Calculated properties

At the LAK level, trigonal CdZnSSe (space group P3m1, No. 156) shows a volume of 25.1 Å³/atom. According to PET-OMAD-S (machine-learned potential), tetragonal lead tin mercury sulfide PbSnHgS3 (space group I4mm, No. 107) has a formation energy of -0.35 eV/atom. At the DFT (r2SCAN) level, ZnSiO3 (space group Pmn21) shows an electron effective mass of 0.43 m_e. At the GLLB-SC level, rhombohedral cadmium zinc telluride CdZnTe2 (space group R3m, No. 160) shows a hole mass (harmonic mean over directions) of 0.192 m_e. At the PBE+D3(BJ) level, LiPO3 (space group R3m) shows a formation energy of -1.99 eV/atom. As measured, LiPO3 (monoclinic, P2/c) has a formation enthalpy of -1254.8 kJ/mol, or -2.601 eV/atom (298 K). According to DFT (PBEsol), ZrSiO4 (space group I41/amd) (+1.5% biaxial strain in the (100) plane) has a hole mass (harmonic mean over directions) of 2.323 m_e, an energy relative to the unstrained cell of 7.321 meV/atom and a mean in-plane stress, positive in tension of 7.326 GPa. According to hybrid DFT (HSE06), PbTiO3 (space group P63/mmc) has a computed smallest direct gap of 3.336 eV. At the GFN1-xTB (tight binding) level, cubic cadmium zinc gallium oxide CdZnGa4O8 (space group F-43m, No. 216) ([110] axis strained uniaxially by -2.4%) shows an energy relative to the unstrained cell of 1.987 meV/atom and a uniaxial stress, positive in tension of -2.285 GPa. At the PET-OMat-S (machine-learned potential) level, rhombohedral La2Mg17 intermetallic (space group R-3m, No. 166) shows a shear modulus (Hill average) of 24.37 GPa, a Young's modulus (Hill average) of 60.15 GPa, an elastic constant C11 of 72.77 GPa, an elastic constant C12 of 22.52 GPa, an elastic constant C13 of 18.02 GPa and an elastic constant C33 of 76.77 GPa. According to MACE-MPA-0 (machine-learned potential), monoclinic magnesium metagermanate (MgGeO3) (space group C2/m, No. 12) (+2% (001) biaxial strain) has an energy relative to the unstrained cell of 6.894 meV/atom and a mean in-plane stress, positive in tension of 4.699 GPa. According to PBEsol+D3(BJ), CdHgS2 (space group P-4m2) has a volume of 24.4 Å³/atom. According to r²SCANh, CdHg2Zn2Te5 (space group Imm2) (+2.25% uniaxial strain along [100], other dimensions held) has a computed band gap of 0.95 eV.